monoclinic ordered CdSnS0.5Te1.25Se0.25 (P2/m) was studied in r²SCAN, where its mean distance from the Cd site to its 6 nearest neighbours equals 2.944 Å.
Within HSE, monoclinic Pb5CdSe6 (C2/m) is found to have a mean distance from the Cd site to its 6 nearest neighbours of 2.912 Å.